First-principles data

gas-phase complex formed between IrCl3 and HN(CH3)2 before protolysis releases HCl and leaves Ir(N(CH3)2)Cl2, spin triplet | ωB97X-D3(BJ) | ΔS(298 K, 1 bar) relative to separated reactants -172.8 J/(mol K) | Hirshfeld group charge Q of the atoms originating from the first reactant -0.33 e | excess of spin-up over spin-down electrons on the first reactant's atoms 1.96
the product complex of the gas-phase abstraction Ta(CH3O)5 + OH → Ta(CH3O)4(HCHO) + H2O, doublet | ωB97X-D3(BJ) | ΔS(298 K, 1 bar) relative to separated reactants -148.2 J/(mol K) | Ta···O separation in the additional bonding contact between the reactants 2.36 Å | MBO of the extra Ta–O bond between the two reactants 0.36 | Hirshfeld group charge Q of the atoms originating from the first reactant 0.00 e | excess of spin-up over spin-down electrons on the first reactant's atoms 0.97
reactant complex of the gas-phase protolysis Mo((CH3)3CN)2(N(CH3)2)2 + CH3CH(CH3)OH → Mo(CH3CH(CH3)O)((CH3)3CN)2(N(CH3)2) + HN(CH3)2, singlet | ωB97X-D3(BJ) | ΔS(298 K, 1 bar) relative to separated reactants -193.2 J/(mol K) | Hirshfeld group charge Q of the atoms originating from the first reactant 0.06 e
reactant complex of the gas-phase abstraction Ni(tmeda)Cl2 + Cl → Ni(CH3N(CH3)CH2CHN(CH3)CH3)Cl2 + HCl, doublet; tmeda: tetramethylethylenediamine | ωB97X-D3(BJ) (remark: spin-contaminated) | ΔS(298 K, 1 bar) relative to separated reactants -151.3 J/(mol K) | Ni···Cl separation in the additional bonding contact between the reactants 2.20 Å | MBO of the extra Ni–Cl bond between the two reactants 0.83 | Hirshfeld group charge Q of the atoms originating from the first reactant 0.25 e | excess of spin-up over spin-down electrons on the first reactant's atoms 1.01
the reactant complex of the gas-phase ligand exchange NbF5 + SiCl(CH3)3 → NbClF4 + SiF(CH3)3, singlet | ωB97X-D3(BJ) | ΔS(298 K, 1 bar) relative to separated reactants -146.0 J/(mol K) | Hirshfeld group charge Q of the atoms originating from the first reactant -0.21 e
reactant complex of the gas-phase reaction MoCp2 + SiF(OH)(OSiH3)2 → MoH(OSiF(OSiH3)2)Cp2, triplet; second reactant: a molecular model of a silanol beside a fluoride; surface modeled: silica | ωB97X-D3(BJ) | ΔS(298 K, 1 bar) relative to separated reactants -189.0 J/(mol K) | Hirshfeld group charge Q of the atoms originating from the first reactant 0.11 e | excess of spin-up over spin-down electrons on the first reactant's atoms 1.96
product complex (PC) for WH$_{3}$F$_{3}$ + H$_{2}$ → WH$_{4}$F$_{2}$ + HF (protolysis, gas phase), singlet | ωB97X-D3(BJ) (ωB97X-V for some structures) | ΔS(298 K, 1 bar) relative to separated reactants -117.7 J/(mol K)
product complex of the gas-phase protolysis Ru(Me-amd)2(CO)2 + CH3OH → Ru(Me-amd)(CH3O)(CO)2 + HMe-amd, singlet; HMe-amd: N,N'-dimethylacetamidine, Me-amd: N,N'-dimethylacetamidinate | ωB97X-D3(BJ) | ΔS(298 K, 1 bar) relative to separated reactants -196.9 J/(mol K) | Hirshfeld group charge Q of the atoms originating from the first reactant 0.21 e
reactant complex of the gas-phase abstraction Rh(EtCp)(chd) + Br → Rh(cyclo[C(CH2CH2)CHCHCHCH])(chd) + HBr, doublet; chd: 1,3-cyclohexadiene | ωB97X-D3(BJ) | ΔS(298 K, 1 bar) relative to separated reactants -122.4 J/(mol K) | Rh···Br separation in the additional bonding contact between the reactants 2.63 Å | MBO of the extra Rh–Br bond between the two reactants 0.66 | Hirshfeld group charge Q of the atoms originating from the first reactant 0.37 e | excess of spin-up over spin-down electrons on the first reactant's atoms 0.84
reactant complex of the gas-phase oxidative addition Ir(Me-amd)(CO)2 + CH3CH2I → Ir(Me-amd)(C2H5)I(CO)2, singlet; Me-amd: N,N'-dimethylacetamidinate | ωB97X-D3(BJ) | ΔS(298 K, 1 bar) relative to separated reactants -163.6 J/(mol K) | Hirshfeld group charge Q of the atoms originating from the first reactant 0.00 e
encounter complex of the gas-phase protolysis WOF$_{4}$ + (CH$_{3}$)$_{3}$CNH$_{2}$ → WO((CH$_{3}$)$_{3}$CNH)F$_{3}$ + HF, singlet | ωB97X-D3(BJ) | ΔS(298 K, 1 bar) relative to separated reactants -173.5 J/(mol K) | Hirshfeld group charge Q of the atoms originating from the first reactant -0.23 e
reactant-side complex (gas-phase protolysis, Hf(NH$_{2}$)I$_{3}$ + NH$_{3}$ → Hf(NH$_{2}$)$_{2}$I$_{2}$ + HI), singlet | ωB97X-D3(BJ) | ΔS(298 K, 1 bar) relative to separated reactants -168.1 J/(mol K) | Hirshfeld group charge Q of the atoms originating from the first reactant -0.25 e